Computed values

With r²SCAN, we obtain for rock-salt SrO (Fm-3m) a modulus of elasticity in shear of 59.9 GPa and an E-modulus of 148 GPa. Experiment gives it a shear modulus of 59.1 GPa (rock salt, single crystal, 298 K, Hill average from single-crystal constants, ultrasonic pulse) and a Young's modulus of 146.9 GPa (240 K, Hill average of single-crystal elastic constants). With r²SCAN+rVV10, we obtain for KPb31Se32 (Pm-3m) a modulus of elasticity in shear of 27 GPa and an E-modulus of 70 GPa. With r²SCAN+rVV10, we obtain for NiB4 (R-3m) a bulk modulus B of 260 GPa. With r²SCAN+rVV10, we obtain for cristobalite-like germanium diselenide (I-42d) a modulus of elasticity in shear of 14 GPa and an E-modulus of 35 GPa. Measurements on GeSe2 (amorphous) find a shear modulus of 11 GPa and a Young's modulus of 27.5 GPa. Calculations on ordered CdTe0.8S0.2 (R3m) with derived from HSE06, and from the study of doping limits (r²SCAN, against HSE06's band edges) yield an energy difference between the n-type and p-type doping limits of 1.93 eV. Calculations on Ca24Mg7SnO32 (Fmmm) with r²SCAN yield a magnetization M of 0.00 μ_B/atom. Calculations on MnSc7W12O48 (P1) with r²SCAN yield a formation energy per atom of -2.72 eV atom⁻¹. Calculations on BiOS (I4/mmm) with HSE06 with spin-orbit coupling yield a calculated bandgap of 0.92 eV.